{"compound": "LiCaGaN2", "space_group": "P21/c, No. 14", "system": "point defect Co_Li, 12.5% Co doping", "method": "DFT-PBEsol", "net μ_spin per cell [Bohr magnetons]": 2, "largest on-site spin moment [Bohr magnetons]": 1.588}
{"compound": "CdSnSiO5", "space_group": "C2/c, No. 15", "system": "point defect V_Si⁰, cell size N_atoms = 48", "method": "DFT (LDA)", "net μ_spin per cell [Bohr magnetons]": 2, "largest on-site spin moment [Bohr magnetons]": 0.474}
{"compound": "Ba2In2O5", "space_group": "C2/m", "system": "Pb substituting for In, 1 in 8", "method": "DFT-r2SCAN", "net μ_spin per cell [Bohr magnetons]": 1, "largest on-site spin moment [Bohr magnetons]": 0.244}
{"compound": "InSn2Br5", "space_group": "Fmmm, No. 69", "system": "point defect Zn_In, 1 in every 4 substituted", "method": "DFT-r2SCAN", "remark": "doubtful", "net μ_spin per cell [Bohr magnetons]": 1.003}
{"compound": "Mn2Co3Ni3", "space_group": "P4mm, No. 99", "system": "point defect V_Ni⁰ (next to 4 Co, 4 Mn and 4 Ni), cell size N_atoms = 32", "method": "DFT-HSE06", "net μ_spin per cell [Bohr magnetons]": 62.15, "largest on-site spin moment [Bohr magnetons]": 3.934}
{"compound": "CdHg2S2Se", "space_group": "C2, No. 5", "system": "point defect Sb_Se, 1 in every 4 substituted", "method": "r2SCAN+D3(BJ)", "net μ_spin per cell [Bohr magnetons]": 1, "largest on-site spin moment [Bohr magnetons]": 0.309}
{"compound": "chalcopyrite silver aluminium diselenide", "system": "point defect Co_Al, 25% Co doping", "method": "DFT-HSE06", "remark": "doubtful", "net μ_spin per cell [Bohr magnetons]": 2}
{"compound": "FeGa5", "space_group": "I4/mcm", "system": "Co substituting for Fe, 1 in 8", "method": "DFT-PBEsol", "remark": "doubtful", "net μ_spin per cell [Bohr magnetons]": 3.478}
{"compound": "Mg3VO4", "space_group": "P2/c, No. 13", "system": "point defect Li_i⁰, cell size N_atoms = 32", "method": "DFT-r2SCAN", "remark": "doubtful", "net μ_spin per cell [Bohr magnetons]": 0.133, "largest on-site spin moment [Bohr magnetons]": 2.449}
{"compound": "Fr2PdBr6", "space_group": "Fm-3m, No. 225", "system": "point defect V_Fr⁰, cell size N_atoms = 36", "method": "DFT-HSE06", "remark": "doubtful", "net μ_spin per cell [Bohr magnetons]": 1}
{"compound": "NaLiS", "space_group": "P4/nmm", "system": "Pb substituting for Na, 6.25% Pb", "method": "DFT-r2SCAN", "net μ_spin per cell [Bohr magnetons]": 1, "largest on-site spin moment [Bohr magnetons]": 0.316}
{"compound": "K2NiF4-type Ba2ZrO4", "system": "point defect Co_Zr, 1 in every 5 substituted", "method": "DFT-PBEsol", "net μ_spin per cell [Bohr magnetons]": 1, "largest on-site spin moment [Bohr magnetons]": 0.740}